orthorhombic Sr3SiCl2 [Immm, no. 71]
functional: HSE06
ΔHf: -1.50 eV per atom

rhombohedral InGaZnO4 [R3m, no. 160], Se on the Ga site (Se(Ga)), 1/4 substitution
functional: r2SCAN
unit cell dimension a: 3.378 angstrom
lattice parameter c: 25.73 angstrom
average of the 5 shortest interatomic distances from the doping site: 2.102 angstrom
lattice volume change on a per-atom basis: 2.768 %